Formula & Space group & Case & Functional & Energy of formation [eV] \\
\hline
monoclinic ordered Mg0.5Zn0.5O & Cm & V_O^× center (site 3 of 6), supercell size: 36 atoms, reference: pure elements & MACE-MPA-0 (machine-learned potential) & 4.7 \\